{"compound": "TiNbO4 (titanium niobium oxide)", "space_group": "I-4m2, no. 119", "system": "(100) surface plane, 7.9 Å film", "method": "r2SCAN", "calculated bandgap [eV]": 0.0}
{"compound": "ordered Ta0.5Nb0.5As", "space_group": "Cm, no. 8", "method": "PET-OMat-S (machine-learned potential)", "heat of formation [eV atom⁻¹]": -0.6}
{"compound": "Zr3Ru3V2Si (zirconium ruthenium vanadium silicide)", "space_group": "P-6, no. 174", "method": "vdW-DF-C09", "remark": "doubtful: it includes the strain energy of another functional's geometry", "heat of formation [eV atom⁻¹]": -0.4}
{"compound": "Rh2Ni3Al10", "space_group": "P4/mmm", "system": "neutral Ni-on-Al antisite (next to 6 Al and 4 Ni), 30-atom cell", "method": "PBEsol", "mean radial shift ⟨Δr⟩ of the defect's first neighbours (negative if inward) [Å]": -0.016, "greatest distance moved by any host atom [Å]": 0.192}
{"compound": "Li-Cd-Pb compound Li2CdPb", "space_group": "Fm-3m, no. 225", "system": "magnesium-for-cadmium substitution (Mg(Cd)), 1 in 8", "method": "PBE+D3(BJ)", "remark": "doubtful", "D(E) averaged from about 0.4 eV below to about 0.4 eV above EF [states/eV per atom]": 0.260}
{"compound": "ordered Sn0.375Si0.125Ge0.5", "space_group": "P-43m, no. 215", "method": "PBE", "heat of formation [eV atom⁻¹]": 0.1}
{"compound": "ordered In0.75Ga0.25Se", "system": "two-dimensional structure", "method": "rev-vdW-DF2", "heat of formation [eV atom⁻¹]": -0.4}
{"compound": "ZnSnO3", "space_group": "R32", "system": "neutral Zn-on-Sn antisite, 40-atom cell", "method": "PW91", "remark": "doubtful: a missing or small moment may come from starting with too little spin, or none", "net μ_spin per cell [Bohr magnetons]": 0.000, "largest on-site spin moment [Bohr magnetons]": 0.000}
{"compound": "LaMnFeGe2 (lanthanum manganese iron germanide)", "space_group": "I-4m2, no. 119", "system": "(100) surface plane, 6.2 Å film", "method": "PBE", "magnetic moment per atom [μ_B/atom]": 0.9}
{"compound": "Cd2ZnS2Se", "space_group": "Imm2, no. 44", "system": "(100) surface plane, 8.1 Å film", "method": "PBEsol", "ionization potential (IP) [eV]": 5.9}
{"compound": "ordered HgSe0.5Te0.5", "space_group": "Pmc21, no. 26", "system": "(110) surface plane, 7.7 Å film", "method": "PBEsol", "ionization potential (IP) [eV]": 5.1}
{"compound": "Rb2K2OBr2", "space_group": "Imm2, no. 44", "method": "PBE", "calculated widest gap in the density of states around EF [eV]": 0.689, "calculated HOMO-LUMO gap [eV]": 0.689}
{"compound": "CoAuSi2 (cobalt gold silicide)", "space_group": "Pmn21, no. 31", "method": "PBEsol", "a-axis length [Å]": 3.477, "lattice constant b [Å]": 5.432, "unit cell dimension c [Å]": 5.852, "ρ [g/cm³]": 9.378, "average nearest-neighbor distance [Å]": 2.330, "smallest interatomic separation [Å]": 2.297}
{"compound": "LiAu3", "space_group": "Pm-3m", "system": "(111) surface, 9.2 Å film", "method": "PBE", "remark": "doubtful", "D(E) averaged from about 0.2 eV below to about 0.2 eV above EF [states/eV per atom]": 0.303}
{"compound": "GeSi7", "space_group": "Cmm2", "method": "HSE06@PBE", "calculated bandgap [eV]": 0.7}
{"compound": "W3Ge2Si4", "space_group": "C2/m, no. 12", "method": "PET-OMAD-S (machine-learned potential)", "volume per atom [A^3/atom]": 14}